Simulation summary

| Compound | System | Functional | Remark | Result |
|---|---|---|---|---|
| Ni vacancy on Ni/Si-terminated fluorite NiSi2(331) | most stable termination, unreconstructed | PBEsol | the same calculation in r2SCAN missed its lab check on pure metals' adatoms; its lowest form is Si vacancy plus Si on Ni's site; which defect holds an off-stoichiometry is unsure; a lower path may exist; this ideal face wouldn't be stable in equilibrium | E_a of diffusion ∥ [-110], formation energy included, stoichiometric crystal at 300 °C 1.63 eV |
| amorphous InGaZnO4 | Zn atom (bonded to 4 O; 3.33 Å from the defect) at interstitial H (charge -1; as H on metal; nearest metals Zn at 1.7 Å, Zn at 1.7 Å, In at 2.6 Å, Ga at 3.3 Å and Zn at 3.3 Å) | r2SCAN | such values missed their lab check; a learned potential made the glass; usually not the lowest form at this charge | ⁶⁷Zn quadrupole coupling C_Q (eQV_zz/h) 17.3 MHz; asymmetry parameter of the nuclear quadrupole interaction 0.68 |
| H/RuAl(100) adlayer system with atomic H on the Al termination | surface cell area 1.07 nm² | RPBE//rev-vdW-DF2 | not checked against measurements; lies above a mixture of thinner and denser layers in rev-vdW-DF2 | mean formation energy per adsorbate at 3.7 per nm², against H2(g) -0.09 eV; mean formation energy per adsorbate at 7.4 per nm², against H2(g) -0.10 eV; mean formation energy per adsorbate at 11.2 per nm², against H2(g) -0.10 eV; mean formation energy per adsorbate at 14.9 per nm², against H2(g) -0.10 eV |
| CH2CH2I(ads) → CH2ICH(ads) + H(ads) on the Mo(110) surface | - | r2SCAN+rVV10//rev-vdW-DF2 | the same calculation in rev-vdW-DF2 missed its lab check; a reactant or product has no intact minimum | forward activation barrier from the adsorbed reactant 0.51 eV |